Computed values

| crystal | space group | case | functional | remark | mean transverse strain ε_trans [%] |
|---|---|---|---|---|---|
| ordered Sn0.5Si0.5C3 | Amm2 | uniaxial strain ε = -2% along [010] | r2SCAN+rVV10 | doubtful: the cells may differ in a second way, such as a distortion that only some of them made, so their differences needn't come from the stated change | 0.298 |
| Ti3VC2P2 | P-3m1 | uniaxial strain ε = +2.4% along [0001] | r2SCAN | - | -0.744 |
| RuAl2 | I4/mmm | +2% uniaxial strain along [110] | r2SCAN | - | -0.420 |
| ordered VS0.8Se1.2 | P3m1 | uniaxial strain ε = -3.6% along [1-100] | r2SCAN+D3(BJ) | - | 0.834 |
| Ni2In3 | P-3m1 | uniaxial strain ε = -0.75% along [11-20] | r2SCAN | - | 0.225 |
| Sc4In2GaN7 | I4mm | uniaxial strain ε = +2.4% along [001] | r2SCAN | - | -0.630 |
| PdCuSn4 | P4/mmm | uniaxial strain ε = +1.5% along [001] | r2SCAN | - | -0.538 |
| Ba4Ta2O9 | P63/m | -1.2% uniaxial strain along [1-100] | r2SCAN | - | 0.407 |
| 4H-Ge | - | uniaxial strain ε = +3% along [0001] | r2SCAN | - | -0.306 |
| Y3PdZn2 | P4/mmm | +1.2% uniaxial strain along [001] | r2SCAN | - | -0.359 |
| MgZn2O3 | P3m1 | uniaxial strain ε = +1.2% along [11-20] | r2SCAN | - | -0.448 |
| Ba3SrMg4 | P4/mmm | +3% uniaxial strain along [001] | r2SCAN | - | -1.328 |
| YSc2In2N5 | R3m | uniaxial strain ε = +1.5% along [0001] | r2SCAN | - | -0.280 |
| MgZnSe2 | P3m1 | +4.5% uniaxial strain along [0001] | r2SCAN | - | -1.081 |
| Co4PdCu | P-6 | +0.8% uniaxial strain along [11-20] | PBEsol | - | -0.259 |
| Hf2Ge | I4/mcm | uniaxial strain ε = +0.5% along [001] | r2SCAN | - | -0.106 |